Simulation summary

Compound  Space group  System  Method  Remark  Result
MnCo3Ga4  P4/mmm  -  hybrid DFT (HSE06)  doubtful  bulk modulus B 97 GPa
Ga3Al2P2Sb3  R3m  (0001) biaxial strain, ε = +0.5%  DFT-PBEsol  without LO-TO splitting  top zone-centre optical mode 371 cm-1